1. cubic NbRh₂ (Fd-3m), on the lattice of NbCo2: PET-OMat-S (machine-learned potential) K0 597 GPa
2. orthorhombic AgO₆PdPt₂ (Cmmm): SCAN D(E) averaged from about 0.2 eV below to about 0.2 eV above EF 0.378 states/eV per atom
3. trigonal CdHgMgTe₃ (P3m1): PET-OMAD-S (machine-learned potential) (remark: without LO-TO splitting) highest-frequency Γ mode without LO–TO splitting 257 1/cm
4. triclinic C₁₄H₁₄N₄O₄ (P-1): r2SCAN+D3(BJ) calculated smallest direct gap 1.950 eV
5. BaFeSO6 (P312): PBEsol (remark: without LO-TO splitting) highest-frequency Γ mode without LO–TO splitting 765 1/cm
6. Ce3ZnN (P4/mmm): SevenNet-0 (machine-learned potential) (remark: doubtful: it relaxed to a cell whose proportions differ from the given one's by over 8%; without LO-TO splitting) highest-frequency Γ mode without LO–TO splitting 432 1/cm
7. orthorhombic FeTa₅ (Cmmm), spins ferromagnetic: r²SCAN cell parameter a 4.647 Å, b-axis length 13.43 Å, length of lattice vector c 3.249 Å, D_calc 15.73 g/cm3, average distance from each atom to its closest neighbor 2.722 Å
8. orthorhombic Al₂O₁₂W₃ (Pbcn): r²SCAN formation enthalpy -2.60 eV atom⁻¹
9. Ba2TiNbO6 (P4/mmm): LDA calculated electronic band gap 0.00 eV
10. cubic Cu₇V (Fm-3m): MACE-MPA-0 (machine-learned potential) K0 131 GPa
11. Fe2PtPdNi4 (P4/mmm): LDA D(E) averaged from about 0.2 eV below to about 0.2 eV above EF 0.868 states/eV per atom, spin polarization near the Fermi level -58.42 %, highest spin moment of any atom 2.858 μB, E_MAE (easy axis > 0) -0.013 meV/atom, magneto-crystalline anisotropy energy (MAE) per volume (positive values favour an easy axis) -0.184 MJ/m³, orbital contribution to the magnetic moment of the most magnetic element 0.095 μB
12. orthorhombic Pb₃SSeSnTe₂ (Pmm2), +1.6% biaxial strain in the (001) plane: HSE06 calculated electronic band gap 0.49 eV
13. orthorhombic O₄Pb₃ (Pbam), +1% uniaxial strain along [100]: r2SCAN+rVV10 calculated electronic band gap 1.30 eV; vs observed: unstrained O4Pb3 (red lead, P42/mbc): band gap = 2.25 eV
14. monoclinic ordered BiSbS₀.₅Te₂.₅ (P2/m): LDA (remark: doubtful: it includes the strain energy of another functional's geometry) formation enthalpy -0.17 eV atom⁻¹
15. rhombohedral Hf₂S₆V (R-3): rev-vdW-DF2 (remark: doubtful) D(E) averaged from about 0.2 eV below to about 0.2 eV above EF 0.501 states/eV per atom
16. trigonal C₇Sn₉ (P3m1): r2SCAN+rVV10 formation enthalpy 1.04 eV atom⁻¹